Simulation summary

[binary-encounter-Bethe (BEB) theory on G0W0 levels//ωB97X-D3(BJ)] gaseous TeH(OtBu), name: (tert-butoxo)hydridotellurium (remark: not checked against measurements): electron-impact total ionization cross section (TICS) at 10 eV = 0.548 Å², electron-impact total ionization cross section (TICS) at 12 eV = 1.38 Å², electron-impact total ionization cross section (TICS) at 15 eV = 3.49 Å², electron-impact total ionization cross section (TICS) at 20 eV = 7.79 Å², electron-impact total ionization cross section (TICS) at 30 eV = 13.8 Å², electron-impact total ionization cross section (TICS) at 50 eV = 18.3 Å²
[binary-encounter-Bethe (BEB) theory on G0W0 levels//ωB97X-D3(BJ)] gaseous WCl5(OMe2), name: pentachloro(dimethyl ether)tungsten (remark: not checked against measurements): electron-impact total ionization cross section (TICS) at 10 eV = 0.142 Å², electron-impact total ionization cross section (TICS) at 12 eV = 1.00 Å², electron-impact total ionization cross section (TICS) at 15 eV = 4.73 Å², electron-impact total ionization cross section (TICS) at 20 eV = 12.0 Å², electron-impact total ionization cross section (TICS) at 30 eV = 21.7 Å², electron-impact total ionization cross section (TICS) at 50 eV = 29.3 Å²